First-principles data

Calculations on monoclinic CaLa$_2$ZrO$_6$ (010) [P2$_1$/c] (12.0 Å film) with HSE06 hybrid DFT yield a specific surface energy of 1.0 J m⁻².
With r2SCAN+D3(BJ)-ATM, we obtain for the (010) surface of Ga2Ti2O7 [P21/c] (14.7 Å film) a computed energy band gap of 3.4 eV.